NiPdSn$_{2}$ [#164] | optB86b-vdW | density of states within about 0.2 eV of the Fermi level 0.510 states/eV per atom | mean Fermi velocity 7.274 10⁵ m/s
Pt$_{2}$Th [#139], (001) surface, 7.2 Å film | HSE06 | density of states within about 0.2 eV of the Fermi level 0.266 states/eV per atom
AlMgNi$_{2}$ [#123] | PBEsol | density of states within about 0.2 eV of the Fermi level 0.527 states/eV per atom | mean Fermi velocity 4.949 10⁵ m/s | shear modulus (Hill average) 53.61 GPa | Young's modulus (Hill average) 140.3 GPa | elastic constant C11 161.7 GPa | elastic constant C12 101.3 GPa
AlBaGa$_{3}$, (100)-oriented film, about 11 Å thick, with Sn for the outermost Al | r²SCAN (remark: doubtful) | density of states within about 0.2 eV of the Fermi level 0.383 states/eV per atom
AlGeTe$_{3}$ [#36] | vdW-DF2 | density of states within about 0.2 eV of the Fermi level 0.505 states/eV per atom
AlTa$_{2}$ [#140] | LDA | density of states within about 0.2 eV of the Fermi level 0.585 states/eV per atom
AgCu4Zn5 [P4/mmm] | LDA | density of states within about 0.2 eV of the Fermi level 0.252 states/eV per atom
TiAl5 [C2/m] | PBEsol | density of states within about 0.2 eV of the Fermi level 0.696 states/eV per atom